formula; symmetry; case; theory; result
Au4PbSnP4; Amm2; at 1 GPa; DFT-r2SCAN; average volume per atom 20.7 Å^3/atom
orthorhombic HfO4Sn; Cmmm, no. 65; uniaxial strain ∥ [010]: -2%; DFT-PBEsol; "a 6.760 Å; length of lattice vector b 6.688 Å; lattice parameter c 3.217 Å; ρ_calc 8.247 g/cm3; nearest-neighbor distance averaged over all atoms 2.057 Å; distance from oxygen to the closest atom in its first coordination shell 2.045 Å"
orthorhombic Mo3W; Pmma, no. 51; uniaxial strain ∥ [001]: +3.6%; TPSS; N(E) within ~0.2 eV of E_F 0.575 states/eV per atom
rhombohedral AgLiNbO6Ta; R3, no. 146; lattice parameters set to NaLiTaNbO6 values; HSE06@PBE; calculated VBM–CBM gap 4.48 eV